First-principles data

* Cu3GaO6 (space group Pna21): r2SCAN computed smallest direct band-gap energy Eg,dir 0.43 eV
* Be₄P₂Te (space group I4̄m2): HSE06 computed smallest direct band-gap energy Eg,dir 1.69 eV
* CsGe (space group P4̄3n): HSE06 computed smallest direct band-gap energy Eg,dir 1.95 eV
* Na2Ga2Te3 (space group R32): r²SCANh computed smallest direct band-gap energy Eg,dir 2.25 eV, computed Eg (with SOC) 2.06 eV, mass density 4.44 g/cm3, decomposition energy ΔEd (compound minus competing phases) 29 meV/atom